DFT results

SrSn3Ti4O12 in Amm2
functional: r2SCAN
remark: doubtful
hole effective mass (harmonic mean over directions): 0.875 m_0

Mg3BN3 in No. 123
functional: vdW-DF2
remark: doubtful
hole effective mass (harmonic mean over directions): 1.141 m_0

Cu4In2Al2S6TeSe in P1, at 1.5 GPa
functional: r2SCAN
hole effective mass (harmonic mean over directions): 0.482 m_0

LuSbO3 in R3m
functional: PBEsol
remark: doubtful
hole effective mass (harmonic mean over directions): 2.092 m_0